Computed values

formula; symmetry; system; functional; remark; axial ⁹¹Zr hyperfine coupling b (A∥ = a + 2b) [MHz]
monoclinic ZrO2; P21/c; Ti on Zr's site next to a vacancy of O, charge +1, spin 1/2, on the O site with 3 Zr at a mean 2.09 Å, about C1 symmetry, nucleus: Zr with 6 O at 2.00 to 2.25 Å, 3.59 Å from the atom with the most spin; r2SCAN on HSE06 geometries; "hardly checked against measurements for such a metal; the isotropic part lacks core polarization; in a test radical the isotropic part was over 25% off the all-electron value"; -1.44